DFT results

At the GGA-PBEsol level, Y6In2O (Fm-3m) shows an energy of formation of -0.97 eV per atom.
According to GAM, LuScCu2Si2 (P-6m2) (remark: doubtful: it includes the strain energy of another functional's geometry) has an energy of formation of -0.45 eV per atom.
According to SCAN+rVV10, CaLaAuGa (F-43m) has an energy of formation of -0.80 eV per atom.
According to r2SCAN meta-GGA, BaMgNi5P2 (P4/mmm) (remark: doubtful: it includes the strain energy of another functional's geometry) has an energy of formation of -0.59 eV per atom.
At the GGA-PBEsol level, YbPt5 (P6/mmm) shows an energy of formation of -0.59 eV per atom.
According to DFT-LDA, AlSBr (P21/m) (remark: doubtful: it includes the strain energy of another functional's geometry) has an energy of formation of -1.25 eV per atom.
At the r2SCAN meta-GGA level, V5WRu4 (P4/mmm) shows an energy of formation of -0.28 eV per atom.
At the r2SCAN-L level, Mo3S4Se2 (P3m1) (remark: doubtful: it includes the strain energy of another functional's geometry) shows an energy of formation of -0.88 eV per atom.